- wurtzite CdTe [P63mc, hexagonal], (11-20) face, 6.9 Å film: r²SCAN surface energy 0.25 J/m²
- zinc-blende GaAs [F-43m, cubic], (110) face, 6.1 Å film: GGA-PBE surface energy 0.60 J/m² [measured: surface energy 0.86 J/m² (zinc-blende, (110) face)]
- ZrO2 [Pca21, orthorhombic], (100) face, 7.9 Å film: rSCAN (remark: doubtful: it includes the strain energy of another functional's geometry) surface energy 1.41 J/m² [measured: ZrO2 (monoclinic, P21/c): mean surface energy 2.9 J/m² (surface enthalpy, hydrated surface, averaged over facets, calorimetry on nanoparticles)]
- rock-salt ZrN [Fm-3m], (110) surface, 4.8 Å film: GGA-PBEsol surface energy 2.98 J/m²
- CoCu [P63/mmc, hexagonal], (10-10) face, 6.5 Å film: GGA-PBE surface energy 1.75 J/m²
- In4Se3 [Pnnm, orthorhombic], (110) face, 9.3 Å film: TPSS (remark: doubtful: it includes the strain energy of another functional's geometry) surface energy 0.29 J/m²
- SnPb3C2Ge2 [P3m1, trigonal], (11-20) face, 10.3 Å film: r²SCAN (remark: doubtful: it includes the strain energy of another functional's geometry) surface energy 0.57 J/m²
- rock-salt SnTe [Fm-3m], (001) surface, 12.8 Å film: SevenNet-l3i5 (machine-learned potential) surface energy 0.14 J/m²
- HfTiSi4 [Amm2, orthorhombic], (010) face, 5.4 Å film: PET-MAD-S 1.6 (machine-learned potential) surface energy 2.18 J/m²
- wurtzite CdS [P63mc], (11-20) surface, 4.1 Å film: PBEsol+D3 surface energy 0.57 J/m²
- MoAs2 [C2/m, monoclinic], (100) face, 15.8 Å film: r²SCAN (remark: doubtful: it includes the strain energy of another functional's geometry) surface energy 1.18 J/m²
- MgSiO3 ilmenite, (0001) face, 4.6 Å film: GGA-PBE surface energy 1.03 J/m²
- PtCdPb [F-43m], (110) surface, 9.2 Å film: GGA-PBEsol surface energy 0.81 J/m²
- AlGa2As3 [P3m1, trigonal], (11-20) face, 8.0 Å film: r²SCAN surface energy 0.76 J/m²
- bcc W, (111) face, 6.4 Å film: GGA-PBE (remark: doubtful: it includes the strain energy of another functional's geometry) surface energy 3.70 J/m² [measured: W (bcc, Im-3m): mean surface energy 2.8 J/m²]
- alpha-NaFeO2-type KBiS2, (11-20) face, 6.1 Å film: PET-MAD-S 1.6+D3(BJ) (machine-learned potential) surface energy 0.72 J/m²
- AlInCO [P3m1], (11-20) surface, 3.5 Å film: MACE-MPA-0 (machine-learned potential) surface energy 0.51 J/m²
- CuPt-ordered InGaAs2 [R3m, rhombohedral], (11-20) face, 6.2 Å film: GGA-PBE (remark: doubtful: it includes the strain energy of another functional's geometry) surface energy 0.51 J/m²
- ScTlS2 [P63/mmc, hexagonal], (11-20) face, 7.6 Å film: GGA-PBE surface energy 0.46 J/m²
- stishovite (SiO2) [P42/mnm, tetragonal], (001) face, 5.3 Å film: PBE+D3(BJ) (remark: doubtful: it includes the strain energy of another functional's geometry) surface energy 1.74 J/m² [measured: SiO2 (amorphous): mean surface energy 0.26 J/m² (siloxane (Si-O-Si) surface)]
- PdPb2 [I4/mcm], (100) surface, 10.5 Å film: GGA-PBE surface energy 0.50 J/m²
- CoFe [Pm-3m], (110) surface, 9.9 Å film: EAM (force field) surface energy 1.76 J/m²
- HfPtGe2 [Pmn21, orthorhombic], (100) face, 3.9 Å film: GGA-PBEsol (remark: doubtful: it includes the strain energy of another functional's geometry) surface energy 1.46 J/m²
- AlB2-type ScB2, (11-20) face, 9.4 Å film: PET-OMat-S (machine-learned potential) surface energy 2.85 J/m²